HSE06 run on •N≡Si2Al dangling bond with an added H, near the interface of Si3N4 on polar-face Al0.25Ga0.75N, 1.1 Å deep in a-Si3N4 beyond interface no. 1 (metal-polar Al0.25Ga0.75N(0001)) (remark: one site in one model; a lower structure may be missing; the defect moves or rebonds away from this site; not checked against measurements) finished: Eb (>0 bound) vs. interstitial H at 5.7 Å in a-Si3N4, EF = E_CBM(Al0.25Ga0.75N) = -1.31 eV